DFT results

Within PBEsol, CoFe4Si (P4/mmm) is found to have a heat of formation of -0.2 eV/atom. SrAu2SiTe3Se (P1) was studied in HSE06, where its heat of formation equals -0.6 eV/atom. Within PBEsol, YNb2B6 (P6/mmm) is found to have a heat of formation of -0.8 eV/atom. SnLaSbO6 (P312) was studied in MACE-MPA-0 (machine-learned potential), where its heat of formation equals -2.3 eV/atom. Within LDA, Cu3YLa2O6 (C2/m) (remark: doubtful: it includes the strain energy of another functional's geometry) is found to have a heat of formation of -2.5 eV/atom. Within rVV10, ReMn3Ca2O16 (Cm) is found to have a heat of formation of -1.9 eV/atom. Within r²SCAN+D3(BJ)+SOC, CuPtRhNb (I-4m2) (remark: doubtful: it includes the strain energy of another functional's geometry) is found to have a heat of formation of -0.5 eV/atom. Within PET-OMAD-S (machine-learned potential), HfNb2CN2 (I4mm) is found to have a heat of formation of -1.3 eV/atom. CoTiGe (Pnma) was studied in HSE06 (remark: doubtful: it includes the strain energy of another functional's geometry), where its heat of formation equals -0.5 eV/atom. Within r2SCAN, GaCrTa6 (Pm-3) is found to have a heat of formation of -0.1 eV/atom. Ti2Si (P6_3/mmc) was studied in r2SCAN, where its heat of formation equals -0.7 eV/atom. Within r²SCAN+rVV10, Ta3MoIr8Co4 (Cm) (remark: doubtful: it includes the strain energy of another functional's geometry) is found to have a heat of formation of -0.4 eV/atom. Within HSE06, YKFr2Br6 (Fm-3m) is found to have a heat of formation of -2.1 eV/atom. Ta7Se12 (C2/m) was studied in HSE06+D3(BJ) (remark: doubtful: it includes the strain energy of another functional's geometry), where its heat of formation equals -0.9 eV/atom. Within PBEsol, Ag2Ba2AsSb (P-6m2) is found to have a heat of formation of -0.8 eV/atom. AgBGeO4 (I-4) was studied in optB86b-vdW (remark: doubtful: it includes the strain energy of another functional's geometry), where its heat of formation equals -1.7 eV/atom.